DFT (r2SCAN) run on ZrAuZn4 [P6/mmm] finished: density of states N(E) averaged over approximately EF ± 0.4 eV = 0.377 states/eV per atom
DFT (PBEsol) run on SrRu2BGe2 [P4/mmm], neutral C interstitial, 24-atom cell finished: density of states N(E) averaged over approximately EF ± 0.4 eV = 0.295 states/eV per atom
DFT (r2SCAN) run on In6GaSb7 [C2/m], In-site Zn (Zn_In) (site 1 of 3), 1/18 substitution finished: lattice constant a = 13.95 Å, b-axis lattice constant = 4.248 Å, length of lattice vector c = 12.97 Å, per-atom volume change ΔV/V0 = -0.755 %
DFT (PBEsol) run on EuPd3 [Pm-3m] finished: lattice constant a = 4.098 Å, mass density = 11.37 g/cc, avg. NN distance rNN = 2.897 Å, closest atom–atom distance = 2.897 Å [lab value: a = 4.1 Å (Cu3Au type)]
SG4 run on SnGeSSe [Pmmn], (100) surface, 9.9 Å film (remark: doubtful: it includes the strain energy of another functional's geometry) finished: surface energy γ = 0.5 J m-2
DFT (r2SCAN) run on NiAs-type IrSn, (100)-oriented surface, 10.0-Å-thick slab finished: avg. NN distance rNN = 2.640 Å, slab thickness between the outermost nuclei = 7.924 Å, closest atom–atom distance = 2.605 Å
PBEsol+DMFT run on NiAlP, slab cut parallel to the (110) plane, slab thickness of about 12 Å, indexed in the ordered cell, Al atoms nearest the surface replaced with Ga finished: largest screened d-shell local moment in the paramagnetic phase = 0.095 Bohr magnetons, max. d-shell μ_inst = 0.979 Bohr magnetons, quasiparticle mass enhancement = 1.148
r2SCAN-L run on Zr6Ru5Pd [C2/m], Zr-site Hf (Hf_Zr) (14-fold site), 1/12 substitution finished: density of states N(E) averaged over approximately EF ± 0.4 eV = 0.576 states/eV per atom
rVV10 run on HfZr2S2Te3Se [Cm] finished: volume per atom = 29 Å3/atom
SOGGA11 run on SrNi2Si2N [I4/mmm], Ca substituting for Sr, 1 in 5 finished: density of states N(E) averaged over approximately EF ± 0.4 eV = 0.359 states/eV per atom
DFT (r2SCAN) run on Rh5Ni [P4/mmm], (110)-oriented surface, 5.7-Å-thick slab (remark: doubtful) finished: density of states N(E) averaged over approximately EF ± 0.2 eV = 1.621 states/eV per atom
WC run on LaRh2Si2N [I4/mmm] (remark: doubtful: it includes the strain energy of another functional's geometry) finished: enthalpy of formation = -1.2 eV per atom
BLYP run on CdSnGe2O7 [Imma], neutral Sn antisite on the Cd site (Sn_Cd), 44-atom cell, μi = μi(pure element) (remark: doubtful: it includes the strain energy of another functional's geometry) finished: formation energy = 1.2 eV
DFT-LDA run on Te3As4 [R-3m], neutral As vacancy (6-fold site), 49-atom cell (remark: doubtful) finished: density of states N(E) averaged over approximately EF ± 0.4 eV = 0.289 states/eV per atom
DFT-LDA run on Mg2Sn2PAs3 [C2], P-site N (N_P), 1/4 substitution (remark: doubtful: it includes the strain energy of another functional's geometry) finished: ΔE_sub = 0.2 eV
DFT (PBEsol) run on Nb2V3Al [R-3m], vanadium-site Hf (Hf_V), 1/12 substitution finished: ΔE_sub = 0.8 eV
r2SCAN+SOC run on WSb2S [C2/m], (110)-oriented surface, 12.5-Å-thick slab finished: valence band maximum below the vacuum level = 4.6 eV
GFN1-xTB (tight binding) run on ZrPt3S2Se6 [P3m1], neutral Pt-site vacancy (V_Pt) (site 2 of 3), calculated in a cell of 36 atoms finished: density of states N(E) averaged over approximately EF ± 0.4 eV = 0.565 states/eV per atom
rVV10 run on TaWS2Se2 [R3m], neutral W vacancy, 24-atom cell finished: density of states N(E) averaged over approximately EF ± 0.4 eV = 0.662 states/eV per atom
r2SCAN+D3(BJ)-ATM run on Cs2Sb [Pnma], (010)-oriented surface, 9.5-Å-thick slab (remark: doubtful: the gap is so narrow that the bands may be crossed or inverted) finished: computed Eg^dir = 0.083 eV
DFT (r2SCAN) run on BaCuN [P4_2/mmc] finished: lattice constant a = 3.776 Å, length of lattice vector c = 8.203 Å
DFT-LDA run on In2GaN3 [Cc], Ga-site Pb (Pb_Ga), 1/6 substitution finished: computed electronic gap between occupied and empty levels = 0.000 eV
HSE03 run on Ti2SnN [P6_3/mmc] finished: computed band gap = 0.0 eV
HISS run on Sr5BiAs2 [I4/mcm] finished: density of states N(E) averaged over approximately EF ± 0.4 eV = 0.270 states/eV per atom